| Crystal | Symmetry | Theory | Basal-plane ρe-ph at room temperature [μΩ-cm] | Phonon-limited electrical resistivity ρc at room temperature [μΩ-cm] | EPC constant λ | Electronic mean free path ℓ at room temperature [nm] |
|---|---|---|---|---|---|---|
| Cu2Ge | No. 189 | PBEsol | 15.77 | 13.41 | 0.437 | 9.050 |